First-principles data

ZrHfTi2O8 (space group P2) | DFT-PBE | energy of mixing from ZrTi3O8 and ZrHf3O8 in the C222 structure 7.759 meV/atom